[TM] CdHf5 in P4/mmm, #123, +2% strain applied along the [100] axis: volume = 21.6 Å³ per atom
[PBEsol] Al2Cu3 in I4/mmm, #139: volume = 12.5 Å³ per atom
[r2SCAN] Zn3BeSe2Te2 in Pmm2, #25, at a pressure of 4.5 GPa: volume = 22.6 Å³ per atom
[MACE-MPA-0 (machine-learned potential)] K2H2Se in C2/c, #15: volume = 24.8 Å³ per atom